t-Hf0.5Zr0.5O2:Er (P42/nmc) with 18.8% Er on the cation sublattice and 4.69% charge-compensating V_O on the O sublattice, zero pressure, one Hf13Zr13Er6O61 SQS | r2SCAN+rVV10 (remark: the tetragonal cell is distorted, and is tetragonal only on average; nearer to cubic than to tetragonal) | effective coordination number (ECN) of Er 7.3 | average bond length of Er 2.314 Å | effective coordination number (ECN) of Hf 6.8 | average bond length of Hf 2.137 Å | effective coordination number (ECN) of Zr 6.8 | average bond length of Zr 2.156 Å
polar orthorhombic (Pca21) HfO2 with Er on 6.25% of the cation sites and compensating vacancies on 1.56% of the O sites, stress-free, one quasi-random Hf30Er2O63 cell | r2SCAN+rVV10 | effective coordination number (ECN) of Er 6.4 | average bond length of Er 2.245 Å | effective coordination number (ECN) of Hf 6.7 | average bond length of Hf 2.129 Å | effective coordination number (ECN) of O 3.4 | average bond length of O 2.133 Å
tetragonal (P42/nmc) HfO2 with Er on 6.25% of the cation sites and compensating vacancies on 1.56% of the O sites, clamped to the polar phase's (111) plane at -2% biaxial strain, in its own lowest orientation, one quasi-random Hf30Er2O63 cell | r2SCAN+rVV10 (remark: the tetragonal cell is distorted, and is tetragonal only on average) | effective coordination number (ECN) of Er 7.6 | average bond length of Er 2.304 Å | effective coordination number (ECN) of Hf 6.5 | average bond length of Hf 2.125 Å | effective coordination number (ECN) of O 3.3 | average bond length of O 2.135 Å
monoclinic (P21/c) Hf0.5Zr0.5O2 with Er on 6.25% of the cation sites and compensating vacancies on 1.56% of the O sites, clamped to the polar phase's (001) plane at -2% biaxial strain, in its own lowest orientation, one quasi-random Hf15Zr15Er2O63 cell | r2SCAN+rVV10 | effective coordination number (ECN) of Er 6.7 | average bond length of Er 2.237 Å | effective coordination number (ECN) of Hf 6.5 | average bond length of Hf 2.104 Å | effective coordination number (ECN) of Zr 6.5 | average bond length of Zr 2.118 Å
erbium-doped ZrO2, monoclinic P21/c polymorph, 6.25% cation-site substitution, 1.56% of O sites vacant as compensation, zero pressure, one Zr30Er2O63 SQS | r2SCAN+rVV10 | effective coordination number (ECN) of Er 6.8 | average bond length of Er 2.263 Å | effective coordination number (ECN) of Zr 6.6 | average bond length of Zr 2.138 Å | effective coordination number (ECN) of O 3.4 | average bond length of O 2.144 Å
erbium-doped ZrO2, monoclinic P21/c polymorph, 6.25% cation-site substitution, 1.56% of O sites vacant as compensation, epitaxial constraint: polar phase (111), biaxial strain +2%, orientation of lowest energy for this phase, 1 SQS, Zr30Er2O63 | r2SCAN+rVV10 | effective coordination number (ECN) of Er 6.8 | average bond length of Er 2.260 Å | effective coordination number (ECN) of Zr 6.6 | average bond length of Zr 2.136 Å | effective coordination number (ECN) of O 3.4 | average bond length of O 2.138 Å
perovskite-structured LaErO3, orthorhombic Pnma, zero stress | r2SCAN+rVV10 (remark: not checked against measurements) | ECN of Er 6 | maximum displacement d_max of Er from its ideal site 0.00 Å | maximum displacement d_max of O from its ideal site 0.79 Å
polar orthorhombic (Pca21) Hf0.5Zr0.5O2 with Er on 6.25% of the cation sites and compensating vacancies on 1.56% of the O sites, zero pressure, one Hf15Zr15Er2O63 SQS | r2SCAN+rVV10 | effective coordination number (ECN) of Er 6.4 | average bond length of Er 2.248 Å | effective coordination number (ECN) of Hf 6.7 | average bond length of Hf 2.131 Å | effective coordination number (ECN) of Zr 6.6 | average bond length of Zr 2.142 Å